First-principles data

With PBEsol on rescaled r2SCAN geometries, we obtain for a self-supporting film (orientation (110), thickness 3.01 nm) of CoSi2 in Fm-3m (16 atomic layers, 300 K, current along [1-10]) (remark: not checked against measurements) a ballistic Landauer conductance per width of 27.6 G₀/nm, a G_ballistic/A of 0.712 ×10¹⁵ S/m², a conductance per unit cross section relative to bulk in the ballistic limit of 0.885 and a conductivity ratio σ/σ_bulk assuming equal, constant relaxation times of 0.761.
With RPBE on rescaled r2SCAN geometries, we obtain for a self-supporting film (orientation (110), thickness 3.04 nm) of AlNi in Pm-3m (15 atomic layers, with 8.6 O atoms/nm² adsorbed in an ordered layer on the top face, 300 K, current along [1-10]) (remark: not checked against measurements) a ballistic Landauer conductance per width of 24.4 G₀/nm, a G_ballistic/A of 0.611 ×10¹⁵ S/m², a conductance per unit cross section relative to bulk in the ballistic limit of 0.613, a conductivity ratio σ/σ_bulk assuming equal, constant relaxation times of 0.470 and a fraction of the adsorbate-free film's ballistic conductance along the same lattice direction of 0.691.
Calculations on a free-standing 1.21 nm thick (100) film of TaAs in I41md (7 atomic layers, 300 K, current along [001]) with PBEsol + non-self-consistent spin-orbit coupling on rescaled r2SCAN geometries (remark: not checked against measurements; functionals differ widely on its moments) yield a ballistic Landauer conductance per width of 1.57 G₀/nm, a G_ballistic/A of 0.102 ×10¹⁵ S/m², a conductance per unit cross section relative to bulk in the ballistic limit of 5.21 and a conductivity ratio σ/σ_bulk assuming equal, constant relaxation times of 2.80.
With PBEsol + non-self-consistent spin-orbit coupling on rescaled r2SCAN geometries, we obtain for a self-supporting film (orientation (100), thickness 0.69 nm) of ZrN in Fm-3m (3 atomic layers, 300 K, current along [011]) (remark: not checked against measurements) a width-normalized ballistic conductance at ΔE_F = -0.2 eV of 7.79 G₀/nm, a width-normalized ballistic conductance at ΔE_F = -0.1 eV of 8.25 G₀/nm, a width-normalized ballistic conductance at ΔE_F = +0.1 eV of 8.66 G₀/nm and a width-normalized ballistic conductance at ΔE_F = +0.2 eV of 8.86 G₀/nm.
Calculations on a self-supporting film (orientation (0001), thickness 1.07 nm) of Ru in P6_3/mmc (5 atomic layers, with 7.9 N atoms/nm² adsorbed in an ordered layer on the top face, 300 K, current along [11-20]) with RPBE on rescaled r2SCAN geometries (remark: not checked against measurements) yield a ballistic Landauer conductance per width of 17.0 G₀/nm, a G_ballistic/A of 1.22 ×10¹⁵ S/m², a conductance per unit cross section relative to bulk in the ballistic limit of 0.851, a conductivity ratio σ/σ_bulk assuming equal, constant relaxation times of 0.568 and a fraction of the adsorbate-free film's ballistic conductance along the same lattice direction of 0.702.
With RPBE on rescaled r2SCAN geometries, we obtain for a self-supporting film (orientation (111), thickness 1.89 nm) of ScAl3 in Pm-3m (8 atomic layers, with 3.5 O atoms/nm² adsorbed in an ordered layer on the top face, 300 K, current along [10-1]) (remark: not checked against measurements) a ballistic Landauer conductance per width of 7.92 G₀/nm, a G_ballistic/A of 0.321 ×10¹⁵ S/m², a conductance per unit cross section relative to bulk in the ballistic limit of 0.572, a conductivity ratio σ/σ_bulk assuming equal, constant relaxation times of 0.309 and a fraction of the adsorbate-free film's ballistic conductance along the same lattice direction of 0.847.
With PBEsol on rescaled r2SCAN geometries, we obtain for a free-standing 4.98 nm thick (111) film of Ag in Fm-3m (21 atomic layers, 300 K, current along [10-1]) (remark: not checked against measurements) a width-normalized ballistic conductance at ΔE_F = -0.2 eV of 56.6 G₀/nm, a width-normalized ballistic conductance at ΔE_F = -0.1 eV of 57.0 G₀/nm, a width-normalized ballistic conductance at ΔE_F = +0.1 eV of 58.1 G₀/nm and a width-normalized ballistic conductance at ΔE_F = +0.2 eV of 58.4 G₀/nm.
Calculations on a self-supporting film (orientation (110), thickness 1.24 nm) of CoSi in P2_13 (24 atomic layers, both faces Si-terminated and cut 0.58 Å above the next Co/Si layer, 300 K, current along [1-10]) with PBEsol on rescaled r2SCAN geometries (remark: not checked against measurements; functionals differ widely on its moments) yield a width-normalized ballistic conductance at ΔE_F = -0.2 eV of 4.07 G₀/nm, a width-normalized ballistic conductance at ΔE_F = -0.1 eV of 4.41 G₀/nm, a width-normalized ballistic conductance at ΔE_F = +0.1 eV of 4.42 G₀/nm and a width-normalized ballistic conductance at ΔE_F = +0.2 eV of 3.61 G₀/nm.
Calculations on a self-supporting film (orientation (111), thickness 0.46 nm) of Mo3Si in Pm-3n (7 atomic layers, both faces Si-terminated, 300 K, current along [1-21]) with PBEsol + non-self-consistent spin-orbit coupling on rescaled r2SCAN geometries (remark: not checked against measurements) yield a ballistic Landauer conductance per width of 1.79 G₀/nm, a G_ballistic/A of 0.304 ×10¹⁵ S/m², a conductance per unit cross section relative to bulk in the ballistic limit of 0.392 and a conductivity ratio σ/σ_bulk assuming equal, constant relaxation times of 0.0929.
Calculations on a self-supporting film (orientation (110), thickness 2.95 nm) of AlRu in Pm-3m (14 atomic layers, 300 K, current along [1-10]) with PBEsol + non-self-consistent spin-orbit coupling on rescaled r2SCAN geometries (remark: not checked against measurements; functionals differ widely on its moments) yield a width-normalized ballistic conductance at ΔE_F = -0.2 eV of 36.4 G₀/nm, a width-normalized ballistic conductance at ΔE_F = -0.1 eV of 34.5 G₀/nm, a width-normalized ballistic conductance at ΔE_F = +0.1 eV of 30.6 G₀/nm and a width-normalized ballistic conductance at ΔE_F = +0.2 eV of 27.8 G₀/nm.
Calculations on a self-supporting film (orientation (100), thickness 1.16 nm) of Ir in Fm-3m (6 atomic layers, with 6.7 H atoms/nm² adsorbed in an ordered layer on the top face, 300 K, current along [001]) with PBEsol on rescaled r2SCAN geometries (remark: not checked against measurements) yield a width-normalized ballistic conductance at ΔE_F = -0.2 eV of 22.3 G₀/nm, a width-normalized ballistic conductance at ΔE_F = -0.1 eV of 21.1 G₀/nm, a width-normalized ballistic conductance at ΔE_F = +0.1 eV of 20.9 G₀/nm and a width-normalized ballistic conductance at ΔE_F = +0.2 eV of 21.7 G₀/nm.
With r²SCAN, we obtain for a free-standing 2.23 nm thick (110) film of Mo in Im-3m (10 atomic layers, 300 K, current along [1-1-1]) (remark: not checked against measurements) a ballistic Landauer conductance per width of 35.7 G₀/nm, a G_ballistic/A of 1.24 ×10¹⁵ S/m², a conductance per unit cross section relative to bulk in the ballistic limit of 1.03 and a conductivity ratio σ/σ_bulk assuming equal, constant relaxation times of 0.894.
With r²SCAN, we obtain for a self-supporting film (orientation (0001), thickness 0.48 nm) of MoP in P-6m2 (3 atomic layers, both faces Mo-terminated, 300 K, current along [1-100]) (remark: not checked against measurements) a width-normalized ballistic conductance at ΔE_F = -0.2 eV of 8.11 G₀/nm, a width-normalized ballistic conductance at ΔE_F = -0.1 eV of 7.35 G₀/nm, a width-normalized ballistic conductance at ΔE_F = +0.1 eV of 7.64 G₀/nm and a width-normalized ballistic conductance at ΔE_F = +0.2 eV of 7.99 G₀/nm.
Calculations on a free-standing 0.8 nm thick (110) film of CoAl in Pm-3m (4 atomic layers, with 8.9 Cl atoms/nm² adsorbed in an ordered layer on the top face, 300 K, current along [1-10]) with r2SCAN on rescaled PBEsol geometries (remark: not checked against measurements; the adsorbed atoms are so close that they probably repel and overlap) yield a ballistic Landauer conductance per width of 4.23 G₀/nm, a G_ballistic/A of 0.411 ×10¹⁵ S/m², a conductance per unit cross section relative to bulk in the ballistic limit of 1.08, a conductivity ratio σ/σ_bulk assuming equal, constant relaxation times of 0.423 and a fraction of the adsorbate-free film's ballistic conductance along the same lattice direction of 0.693.
With r²SCAN, we obtain for a self-supporting film (orientation (110), thickness 1.13 nm) of MoSi2 in I4/mmm (5 atomic layers, with 5.6 F atoms/nm² adsorbed in an ordered layer on the top face, 300 K, current along [1-10]) (remark: not checked against measurements) a width-normalized ballistic conductance at ΔE_F = -0.2 eV of 6.58 G₀/nm, a width-normalized ballistic conductance at ΔE_F = -0.1 eV of 4.54 G₀/nm, a width-normalized ballistic conductance at ΔE_F = +0.1 eV of 3.53 G₀/nm and a width-normalized ballistic conductance at ΔE_F = +0.2 eV of 4.56 G₀/nm.
With r²SCAN, we obtain for a self-supporting film (orientation (111), thickness 1.86 nm) of NiSi2 in Fm-3m (18 atomic layers, both faces Si-terminated and cut 0.78 Å above the next Ni layer, 300 K, current along [1-21]) (remark: not checked against measurements) a ballistic Landauer conductance per width of 11.6 G₀/nm, a G_ballistic/A of 0.480 ×10¹⁵ S/m², a conductance per unit cross section relative to bulk in the ballistic limit of 0.840 and a conductivity ratio σ/σ_bulk assuming equal, constant relaxation times of 0.675.
Calculations on a self-supporting film (orientation (110), thickness 1.03 nm) of AlPt in P2_13 (18 atomic layers, both faces Al-terminated and cut 0.65 Å above the next Al/Pt layer, 300 K, current along [001]) with r²SCAN (remark: not checked against measurements) yield a ballistic Landauer conductance per width of 5.00 G₀/nm, a G_ballistic/A of 0.375 ×10¹⁵ S/m², a conductance per unit cross section relative to bulk in the ballistic limit of 1.85 and a conductivity ratio σ/σ_bulk assuming equal, constant relaxation times of 1.48.
With PBEsol on rescaled r2SCAN geometries, we obtain for a free-standing 0.67 nm thick (010) film of NiSi in Pnma (4 atomic layers, 300 K, current along [100]) (remark: not checked against measurements) a ballistic Landauer conductance per width of 5.92 G₀/nm, a G_ballistic/A of 0.689 ×10¹⁵ S/m², a conductance per unit cross section relative to bulk in the ballistic limit of 1.05 and a conductivity ratio σ/σ_bulk assuming equal, constant relaxation times of 0.675.
With PBEsol on rescaled r2SCAN geometries, we obtain for a free-standing 1.12 nm thick (101) film of CuAl2 in I4/mcm (18 atomic layers, both faces Al-terminated and cut 0.34 Å above the next Cu layer, 300 K, current along [1-1-1]) (remark: not checked against measurements; partly reconstructed from the ideal cut) a ballistic Landauer conductance per width of 7.98 G₀/nm, a G_ballistic/A of 0.549 ×10¹⁵ S/m², a conductance per unit cross section relative to bulk in the ballistic limit of 0.559 and a conductivity ratio σ/σ_bulk assuming equal, constant relaxation times of 0.384.
Calculations on a self-supporting film (orientation (100), thickness 1.16 nm) of Nb in Im-3m (7 atomic layers, 300 K, current along [011]) with r²SCAN (remark: not checked against measurements) yield a width-normalized ballistic conductance at ΔE_F = -0.2 eV of 17.6 G₀/nm, a width-normalized ballistic conductance at ΔE_F = -0.1 eV of 18.5 G₀/nm, a width-normalized ballistic conductance at ΔE_F = +0.1 eV of 14.2 G₀/nm and a width-normalized ballistic conductance at ΔE_F = +0.2 eV of 13.4 G₀/nm.
With PBEsol + non-self-consistent spin-orbit coupling on rescaled r2SCAN geometries, we obtain for a self-supporting film (orientation (10-10), thickness 0.76 nm) of TaN in P-6m2 (6 atomic layers, unlike faces with the top one Ta-terminated, 300 K, current along [0001]) (remark: not checked against measurements) a ballistic Landauer conductance per width of 4.13 G₀/nm, a G_ballistic/A of 0.421 ×10¹⁵ S/m², a conductance per unit cross section relative to bulk in the ballistic limit of 28.3 and a conductivity ratio σ/σ_bulk assuming equal, constant relaxation times of 25.1.
Calculations on a free-standing 0.63 nm thick (110) film of RhAl in Pm-3m (3 atomic layers, with 8 H atoms/nm² adsorbed in an ordered layer on the top face, 300 K, current along [1-10]) with r²SCAN (remark: not checked against measurements) yield a width-normalized ballistic conductance at ΔE_F = -0.2 eV of 4.98 G₀/nm, a width-normalized ballistic conductance at ΔE_F = -0.1 eV of 5.30 G₀/nm, a width-normalized ballistic conductance at ΔE_F = +0.1 eV of 4.55 G₀/nm and a width-normalized ballistic conductance at ΔE_F = +0.2 eV of 4.12 G₀/nm.
With PBEsol on rescaled r2SCAN geometries, we obtain for a self-supporting film (orientation (001), thickness 0.61 nm) of AlTi in P4/mmm (indices of the four-atom cell, 3 atomic layers, both faces Al-terminated, 300 K, current along [1-10]) (remark: not checked against measurements) a width-normalized ballistic conductance at ΔE_F = -0.2 eV of 5.23 G₀/nm, a width-normalized ballistic conductance at ΔE_F = -0.1 eV of 4.71 G₀/nm, a width-normalized ballistic conductance at ΔE_F = +0.1 eV of 3.86 G₀/nm and a width-normalized ballistic conductance at ΔE_F = +0.2 eV of 4.21 G₀/nm.
Calculations on a self-supporting film (orientation (110), thickness 0.67 nm) of Rh in Fm-3m (5 atomic layers, with 9.8 F atoms/nm² adsorbed in an ordered layer on the top face, 300 K, current along [1-10]) with RPBE on rescaled r2SCAN geometries (remark: not checked against measurements; functionals differ widely on its moments) yield a width-normalized ballistic conductance at ΔE_F = -0.2 eV of 11.4 G₀/nm, a width-normalized ballistic conductance at ΔE_F = -0.1 eV of 12.3 G₀/nm, a width-normalized ballistic conductance at ΔE_F = +0.1 eV of 13.2 G₀/nm and a width-normalized ballistic conductance at ΔE_F = +0.2 eV of 12.7 G₀/nm.
With r²SCAN, we obtain for a self-supporting film (orientation (111), thickness 1.98 nm) of TiSi2 in Fddd (with a the shortest axis and c the longest, 32 atomic layers, both faces Si-terminated and cut 0.28 Å above the next Si layer, 300 K, current along [1-10]) (remark: not checked against measurements; partly reconstructed from the ideal cut) a width-normalized ballistic conductance at ΔE_F = -0.2 eV of 12.9 G₀/nm, a width-normalized ballistic conductance at ΔE_F = -0.1 eV of 12.3 G₀/nm, a width-normalized ballistic conductance at ΔE_F = +0.1 eV of 9.89 G₀/nm and a width-normalized ballistic conductance at ΔE_F = +0.2 eV of 8.90 G₀/nm.
With PBEsol + non-self-consistent spin-orbit coupling on rescaled r2SCAN geometries, we obtain for a free-standing 0.59 nm thick (001) film of NbAs in I41md (4 atomic layers, unlike faces with the top one Nb-terminated, with 8.3 O atoms/nm² adsorbed in an ordered layer on the top face, 300 K, current along the more conductive in-plane <100> axis) (remark: not checked against measurements) a width-normalized ballistic conductance at ΔE_F = -0.2 eV of 3.55 G₀/nm, a width-normalized ballistic conductance at ΔE_F = -0.1 eV of 3.78 G₀/nm, a width-normalized ballistic conductance at ΔE_F = +0.1 eV of 3.99 G₀/nm and a width-normalized ballistic conductance at ΔE_F = +0.2 eV of 4.12 G₀/nm.
With PBEsol on rescaled r2SCAN geometries, we obtain for a self-supporting film (orientation (110), thickness 1.17 nm) of Ta in Im-3m (5 atomic layers, 300 K, current along [001]) (remark: not checked against measurements) a ballistic Landauer conductance per width of 25.1 G₀/nm, a G_ballistic/A of 1.68 ×10¹⁵ S/m², a conductance per unit cross section relative to bulk in the ballistic limit of 0.906 and a conductivity ratio σ/σ_bulk assuming equal, constant relaxation times of 0.792.
Calculations on a self-supporting film (orientation (100), thickness 0.44 nm) of Ru2Si in Pnma (10 atomic layers, both faces Ru-terminated and cut 0.18 Å above the next Si layer, 300 K, current along [001]) with PBEsol on rescaled r2SCAN geometries (remark: not checked against measurements; functionals differ widely on its moments) yield a ballistic Landauer conductance per width of 2.81 G₀/nm, a G_ballistic/A of 0.497 ×10¹⁵ S/m², a conductance per unit cross section relative to bulk in the ballistic limit of 0.909 and a conductivity ratio σ/σ_bulk assuming equal, constant relaxation times of 0.476.
Calculations on a self-supporting film (orientation (100), thickness 1.2 nm) of Al in Fm-3m (6 atomic layers, 300 K, current along [001]) with PBEsol on rescaled r2SCAN geometries (remark: not checked against measurements) yield a ballistic Landauer conductance per width of 23.4 G₀/nm, a G_ballistic/A of 1.50 ×10¹⁵ S/m², a conductance per unit cross section relative to bulk in the ballistic limit of 0.971 and a conductivity ratio σ/σ_bulk assuming equal, constant relaxation times of 0.911.
Calculations on a self-supporting film (orientation (110), thickness 4.04 nm) of W in Im-3m (18 atomic layers, 300 K, current along [1-1-1]) with PBEsol + non-self-consistent spin-orbit coupling on rescaled r2SCAN geometries (remark: not checked against measurements) yield a width-normalized ballistic conductance at ΔE_F = -0.2 eV of 44.4 G₀/nm, a width-normalized ballistic conductance at ΔE_F = -0.1 eV of 44.9 G₀/nm, a width-normalized ballistic conductance at ΔE_F = +0.1 eV of 50.2 G₀/nm and a width-normalized ballistic conductance at ΔE_F = +0.2 eV of 55.1 G₀/nm.
Calculations on a self-supporting film (orientation (10-10), thickness 0.64 nm) of Co in P6_3/mmc (6 atomic layers, both faces Co-terminated and cut 0.71 Å above the next layer, 300 K, current along [0001]) with GGA-PBEsol (remark: not checked against measurements) yield a ballistic Landauer conductance per width of 7.49 G₀/nm, a G_ballistic/A of 0.910 ×10¹⁵ S/m², a conductance per unit cross section relative to bulk in the ballistic limit of 0.656, a conductivity ratio σ/σ_bulk assuming equal, constant relaxation times of 0.590 and a majority-spin fraction of the ballistic conductance of 43 %.
With r2SCAN on rescaled PBEsol geometries, we obtain for a free-standing 1.11 nm thick (110) film of Pt in Fm-3m (8 atomic layers, 300 K, current along [001]) (remark: not checked against measurements) a width-normalized ballistic conductance at ΔE_F = -0.2 eV of 24.7 G₀/nm, a width-normalized ballistic conductance at ΔE_F = -0.1 eV of 24.8 G₀/nm, a width-normalized ballistic conductance at ΔE_F = +0.1 eV of 19.7 G₀/nm and a width-normalized ballistic conductance at ΔE_F = +0.2 eV of 15.9 G₀/nm.